At the r2SCAN meta-GGA level, AlW3 [Cmcm] shows a nearest-neighbour spacing d(W–W) of 2.68 Å and a closest W–Al contact distance of 2.71 Å.

At the r2SCAN+rVV10 level, SnAg2NaCl8 [P2/m] shows a closest Sn–Cl contact distance of 2.42 Å, a closest Ag–Cl contact distance of 2.50 Å and a closest Na–Cl contact distance of 2.66 Å.

At the r2SCAN meta-GGA level, RhNiFe [Imm2] shows a closest Fe–Ni contact distance of 2.44 Å and a closest Fe–Rh contact distance of 2.53 Å.

At the r2SCAN meta-GGA level, InIr4Y [F-43m] shows a nearest-neighbour spacing d(Ir–Ir) of 2.63 Å, a closest Ir–In contact distance of 3.10 Å and a closest Y–Ir contact distance of 3.10 Å.

According to r2SCAN meta-GGA, SrGeOS2 [P212121] has a closest Ge–O contact distance of 1.79 Å, a closest Ge–S contact distance of 2.16 Å and a closest Sr–O contact distance of 2.49 Å.

At the r2SCAN meta-GGA level, double perovskite IrYbSr2O6 shows a closest Ir–O contact distance of 1.95 Å, a closest Yb–O contact distance of 2.18 Å and a closest Sr–O contact distance of 2.54 Å.

According to r2SCAN meta-GGA, Sn3Nb4Sc2C3 [C2/c] has a closest Nb–C contact distance of 2.18 Å, a closest Sc–C contact distance of 2.29 Å and a closest Sc–Sn contact distance of 2.99 Å.

According to r2SCAN meta-GGA, CrFe2Ni [I4/mmm] has a closest Cr–Ni contact distance of 2.52 Å and a nearest-neighbour spacing d(Fe–Fe) of 2.52 Å.

According to r2SCAN meta-GGA, filled skutterudite Fe4BaAs12 has a closest Fe–As contact distance of 2.40 Å and a closest Ba–As contact distance of 3.20 Å.

At the r2SCAN+U level, AgCd2CoF8 [Cmmm] shows a closest Co–F contact distance of 1.98 Å, a closest Ag–F contact distance of 2.13 Å and a closest Cd–F contact distance of 2.21 Å.

According to r2SCAN+rVV10, BiAgBaSe3 [P21/m] has a closest Ag–Se contact distance of 2.73 Å, a closest Bi–Se contact distance of 2.90 Å and a closest Ba–Se contact distance of 3.29 Å.

According to r2SCAN+rVV10, BiY6Sb3Se2 [C2/m] has a closest Y–Se contact distance of 2.95 Å, a closest Y–Sb contact distance of 3.00 Å and a closest Y–Bi contact distance of 3.06 Å.

According to r2SCAN meta-GGA, Rh2RuNi8 [C2/m] has a nearest-neighbour spacing d(Ni–Ni) of 2.46 Å, a closest Ni–Rh contact distance of 2.52 Å and a closest Ni–Ru contact distance of 2.53 Å.

At the r2SCAN meta-GGA level, ThBaN2 [P63/mmc] shows a closest Th–N contact distance of 2.51 Å and a closest Ba–N contact distance of 2.92 Å.

According to r2SCAN+rVV10, NpLiRbTe3 [Cmcm] has a closest Li–Te contact distance of 2.73 Å, a closest Np–Te contact distance of 3.06 Å and a closest Rb–Te contact distance of 3.64 Å.

At the r2SCAN meta-GGA level, Al3Ga2Mg3 [P63/mmc] shows a nearest-neighbour spacing d(Al–Al) of 2.61 Å and a closest Mg–Ga contact distance of 2.64 Å.

According to r2SCAN meta-GGA, MgSr12Ba3 [P4/mmm] has a closest Sr–Mg contact distance of 3.90 Å, a nearest-neighbour spacing d(Sr–Sr) of 3.90 Å and a closest Ba–Sr contact distance of 4.34 Å.

At the r2SCAN meta-GGA level, Zn5Mg4Sc [P4/mmm] shows a closest Mg–Zn contact distance of 2.82 Å and a closest Sc–Zn contact distance of 2.88 Å.

According to r2SCAN meta-GGA, Pt5Pd5V [P1] has a closest V–Pd contact distance of 2.67 Å, a closest V–Pt contact distance of 2.67 Å, a closest Pd–Pt contact distance of 2.69 Å and a nearest-neighbour spacing d(Pt–Pt) of 2.74 Å.

At the r2SCAN meta-GGA level, AlIn3Sr2 [P3m1] shows a closest In–Al contact distance of 2.95 Å, a nearest-neighbour spacing d(In–In) of 2.97 Å, a closest Sr–Al contact distance of 3.28 Å and a closest Sr–In contact distance of 3.29 Å.

According to r2SCAN+U+rVV10, CrAgI4 [C2/m] has a closest Cr–I contact distance of 2.77 Å and a closest Ag–I contact distance of 2.97 Å.

At the r2SCAN meta-GGA level, BiRu2Sc6 [Immm] shows a closest Sc–Ru contact distance of 2.55 Å, a closest Ru–Bi contact distance of 3.02 Å and a closest Sc–Bi contact distance of 3.04 Å.

According to r2SCAN meta-GGA, Y3GeSe2 [Immm] has a closest Y–Ge contact distance of 2.84 Å and a closest Y–Se contact distance of 2.90 Å.

At the r2SCAN+U level, CrBiCaO5 [Pbca] shows a closest Cr–O contact distance of 1.66 Å, a closest Bi–O contact distance of 2.12 Å and a closest Ca–O contact distance of 2.36 Å.

According to r2SCAN meta-GGA, Al10Mn2La [Cmcm] has a closest Mn–Al contact distance of 2.59 Å, a nearest-neighbour spacing d(Al–Al) of 2.61 Å and a closest La–Al contact distance of 3.19 Å.

At the r2SCAN meta-GGA level, Tc2ZnSr6O12 [C2/m] shows a closest Tc–O contact distance of 1.88 Å, a closest Zn–O contact distance of 2.04 Å and a closest Sr–O contact distance of 2.38 Å.

At the r2SCAN meta-GGA level, PdRu2Nb [P4/mmm] shows a closest Nb–Ru contact distance of 2.74 Å and a closest Ru–Pd contact distance of 2.74 Å.

At the r2SCAN meta-GGA level, Pd2RhO6 [P42/mnm] shows a closest Rh–O contact distance of 1.93 Å and a closest Pd–O contact distance of 1.97 Å.

At the r2SCAN meta-GGA level, Nb2Ta3B6 [Cmmm] shows a nearest-neighbour spacing d(B–B) of 1.80 Å, a closest Ta–B contact distance of 2.36 Å and a closest Nb–B contact distance of 2.40 Å.

According to r2SCAN meta-GGA, PdCdLa2O6 [P21/c] has a closest Pd–O contact distance of 2.01 Å, a closest Cd–O contact distance of 2.24 Å and a closest La–O contact distance of 2.39 Å.

At the r2SCAN meta-GGA level, delta-AlLiO2 shows a closest Al–O contact distance of 1.88 Å and a closest Li–O contact distance of 1.94 Å.

At the r2SCAN meta-GGA level, MnYSi2 [P21/m] shows a closest Mn–Si contact distance of 2.30 Å, a nearest-neighbour spacing d(Si–Si) of 2.38 Å and a closest Y–Si contact distance of 2.94 Å.